HfZrMo2O8 in P2/m
functional: DFT (PBEsol)
maximum site-projected spin moment: 1.672 μB

Sn₂GeSeTe₂ in P3m1, under +1.5% shear between [11̄00] and [0001]
functional: DFT (PBE)
calculated energy gap: 0.2 eV

Hf₃ZrN₄ in R3̄m
functional: DFT (PBE)
calculated energy gap: 0.0 eV

MgZnO₂ in Pm, ε_biax = +2% in the (010) plane, all other strains zero
functional: DFT (PBEsol)
electron band mass: 0.25 mₑ

SrCo4Zn2 in I4/mcm
functional: DFT (PBE)
maximum site-projected spin moment: 1.440 μB

monoclinic ZrO₂, ε_biax = +1.6% in the (010) plane, all other strains zero
functional: DFT (PBEsol)
⟨dNN⟩: 2.090 Å
distance from zirconium to the closest atom in its first coordination shell: 2.053 Å
d_max from Zr to its first coordination shell: 2.303 Å

PbSi₂Ge₃ in I4̄m2, fixed SnSi₂Ge₃ cell
functional: DFT (PBE)
⟨dNN⟩: 2.471 Å
mean distance between the lead site and the 4 closest atoms: 2.669 Å

Hg2BiBr in R-3m, at 2 GPa
functional: LDA+SOC
calculated energy gap: 0.0 eV

KMgSb in P4/nmm, -4.5% biaxial strain parallel to (110)
functional: DFT-LDA
remark: doubtful
strain-induced change in total energy: 26.39 meV atom⁻¹

Co₃Pt₂Cu₃ in P4mm
functional: SevenNet-l3i5 (machine-learned potential)
mean atomic volume: 12 A^3/atom

WSe₂, free-standing 2D crystal
functional: revPBE
calculated smallest direct gap: 1.496 eV

Al₂ZrO₅ in Cmcm, ε_biax = +3% in the (001) plane, all other strains zero
functional: LAK
harmonic mean of the directional hole effective masses: 1.122 mₑ

ZrMoS₄ in P6̄m2
functional: DFT-LDA
lowest optical phonon frequency at Γ (imaginary shown as negative): 26.02 cm-1

cubic perovskite SrHfS₃
functional: LAK
electron band mass: 0.29 mₑ

TiTaSiGe in Pmmm, uniaxial strain ∥ [100]: +1%
functional: DFT-LDA
near-Fermi-level density of states (DOS, window half-width ≈ 0.2 eV): 0.487 states/eV per atom

Pd₅CuSn₂ in Pmm2
functional: PET-OMat-S (machine-learned potential)
mean atomic volume: 16 A^3/atom